Computed values

crystal & space group & case & method & remark & strain enthalpy at 60% tensile strain [meV per atom] & strain enthalpy at 62.5% tensile strain [meV per atom] & strain enthalpy at 65% tensile strain [meV per atom] & strain enthalpy at 67.5% tensile strain [meV per atom] & strain enthalpy at 70% tensile strain [meV per atom] \\
\hline
CoSi2 & Fm-3m & fluorite-type structure, under a constant hydrostatic pressure of 8 GPa, in tension along [100], other stresses relaxed, stress and strain counted from the hydrostatic state & DFT-r2SCAN & run without spin, though a magnetic state lies lower at the highest stress; past the first instability in r2SCAN & 1191.0 & 1267.0 & 1342.5 & 1417.4 & 1491.3 \\